First-principles data

Within rev-vdW-DF2, an ordered monolayer of the amine C18H39N (R-NH2 → RNH2*, R = octadecyl) on pristine (111) facet of Al (coverage 4.15 molecules nm⁻², 2 per surface cell) (remark: not checked against measurements) is found to have a work function of the uncoated surface of 4.25 eV.